First-principles data

A Zn atom (bonded to 4 O; 1.78 Å from the defect) at an O vacancy (charge +2; the missing O was bonded to 2 In and 2 Zn; nearest metals Zn at 1.8 Å, In at 2.3 Å, Zn at 2.9 Å, In at 2.9 Å and Zn at 3.2 Å) in amorphous indium gallium zinc oxide with an atomic ratio of In:Ga:Zn = 2:1:2 was studied in r²SCAN (remark: not checked against measurements; a learned potential made the glass; without the cell's charged background, about 0.2 eV higher per unit of positive charge; with the core hole its sign may differ), where its initial-state contribution to the Zn 1s binding energy shift from the average over Zn atoms in the defect-free film equals 0.50 eV and its change in the atom's initial-state Zn 1s binding energy on introducing the defect equals 0.16 eV.